PBEsol ΔSCF on r²SCAN+rVV10 geometries predicts that a C atom (in C7H5O2Ru; bonded to H, 2 C and Ru; one of 5 alike) of the adsorbed product of the step O-H* + RuCpEt(CO)2 → O-Ru(C5H5)(CO)2* + C2H6 on hydroxylated α-cristobalite SiO2(101) (single silanols, 4.9 OH/nm²) (coverage = 0.61/nm2) (remark: its lab check passed, but had no case like this; the product may have lower forms) has a core-level C 1s binding energy (from the vacuum level of the adsorbate-free surface, calibrated to one measured line) of 291.40 eV.